Computed values

cubic O3Y2, pair made of a germanium substitutional on yttrium and a nitrogen substitutional on oxygen, charge 0, on the Y site with 6 O at 2.25 to 2.33 Å, atom: Y with 5 O at 2.17 to 2.41 Å and 1 N at 2.44 Å, 2.4 Å from the defect
functional: r2SCAN
Bader charge of Y (ground state): 2.18 e
change in the Bader charge of Y (from the perfect crystal): -0.02 e